According to PET-MAD-S 1.6 (machine-learned potential), SnGe7C4 [C2] (remark: doubtful: the cell and its end members may not have kept one structure) has a ΔH_mix relative to Ge2C (I-4m2) and Sn2C (I-4m2) of 20.14 meV per atom.